When the reaction AlH(iPr-amd)* → Al(iPr-amd)* + H* on Cu(111) (iPr-amd: N,N'-diisopropylacetamidinate) is calculated with harmonic transition-state theory on RPBE//rev-vdW-DF2, the base-10 logarithm of the forward reaction rate constant in s⁻¹ at 200 °C is 12.7, the base-10 logarithm of the forward reaction rate constant in s⁻¹ at 300 °C is 12.9, the base-10 logarithm of the forward reaction rate constant in s⁻¹ at 400 °C is 13.0 and the log₁₀(k_−1/s⁻¹), reverse step, per site with θ = 1 for each reacting adsorbate, T = 300 °C is 11.5.